When the (110) face of Al2PSb in I-42d (film thickness 8.2 Å) is calculated with r2SCAN+D3(BJ), the ionization energy is 5.46 eV.